DFT results

With r²SCAN, we obtain for Cu3ZnSi in R-3m a ΔH_f of 0.0 eV/atom. Calculations on Zr4AuGa in P4/mcc, No. 124 with r²SCAN yield a ΔH_f of -0.5 eV/atom. Calculations on Ba2Pd4Sb3P in P-4m2, No. 115 with r²SCAN yield a ΔH_f of -0.8 eV/atom. Calculations on Sc2PTe in R-3m, No. 166 with r²SCAN yield a ΔH_f of -1.6 eV/atom. Calculations on Rb2NaPuOF5 in I4mm, No. 107 with r²SCAN yield a ΔH_f of -3.2 eV/atom. With r2SCAN+U, we obtain for FeTiWO6 in P42nm, No. 102 a ΔH_f of -2.4 eV/atom. Calculations on C30H22N4O8 in P-1 with r2SCAN+rVV10 yield a ΔH_f of -0.2 eV/atom. Calculations on Cu4AgAu5 in P4/mmm, No. 123 with r²SCAN yield a ΔH_f of -0.1 eV/atom. With r2SCAN+rVV10, we obtain for LaIrIn2Bi in P4/mmm a ΔH_f of -0.5 eV/atom. With r²SCAN, we obtain for BaIrAl4 in Pmma, No. 51 a ΔH_f of -0.6 eV/atom. Calculations on In4SbS8 in Cm with r2SCAN+rVV10 yield a ΔH_f of -0.5 eV/atom. Calculations on RuSn4 in I4/mmm, No. 139 with r²SCAN yield a ΔH_f of 0.0 eV/atom. With r²SCAN, we obtain for LaRu4P4 in P4/mmm, No. 123 a ΔH_f of -0.9 eV/atom. With r2SCAN+U+rVV10, we obtain for Cs4TlMn3Br12 in Im-3m a ΔH_f of -1.5 eV/atom. With r2SCAN+U, we obtain for Bi2NiTiO6 in P21/c a ΔH_f of -1.9 eV/atom. With r²SCAN, we obtain for HfZr2NbN in P4/mmm a ΔH_f of -0.8 eV/atom. With r²SCAN, we obtain for Zr3Pd4Bi4 in Pm, No. 6 a ΔH_f of -0.5 eV/atom. Calculations on Y2Pd5Sn2 in P4/mmm, No. 123 with r²SCAN yield a ΔH_f of -0.8 eV/atom. Calculations on Mg6Pd16Si7 in Fm-3m, No. 225 with r²SCAN yield a ΔH_f of -0.7 eV/atom. Calculations on Bi3O4F in C2/c, No. 15 with r²SCAN yield a ΔH_f of -1.5 eV/atom. With r²SCAN, we obtain for ordered FeTe1.5S0.5 in Pm, No. 6 a ΔH_f of -0.1 eV/atom. With r²SCAN, we obtain for YCu2Zn2 in I4/mmm a ΔH_f of -0.3 eV/atom. Calculations on Nb3Rh2Pt3 in Pmmm, No. 47 with r²SCAN yield a ΔH_f of -0.6 eV/atom. With r²SCAN, we obtain for Mg4PdAg2Au in R-3m, No. 166 a ΔH_f of -0.4 eV/atom.